Q: What does rev-vdW-DF2 give for Al(acac)I2 fragment (acac = acetylacetonate) on the Al/Co-terminated CoAl(110) surface (acac: acetylacetonate) (remark: an adsorbate has partly split; some starts fell apart, so it may be short-lived)?
A: The C-O bond length within the adsorbate is 1.29 Å and the Al-I bond length within the adsorbate is 3.09 Å.

Q: What does rev-vdW-DF2 give for Al(N(CH3)2)(dmap) adsorbed on Al/Ni-terminated NiAl(110) (dmap: 1-dimethylamino-2-propoxide)?
A: The C-O bond length within the adsorbate is 1.44 Å, the longest Al-N bond length within the adsorbate is 2.10 Å and the longest C-N bond length within the adsorbate is 1.50 Å.

Q: What does rev-vdW-DF2 give for Al(C2H5)(CH3O) on the Al-terminated (110) surface of Al3Ta?
A: The C-O bond length within the adsorbate is 1.44 Å.

Task: estimate the rev-vdW-DF2 result for Rh(cyclo[CCHCHCHCH])(CO)2 adsorbed on Al/Rh-terminated RhAl(110).
Answer: C-O bond length within the adsorbate 1.18 Å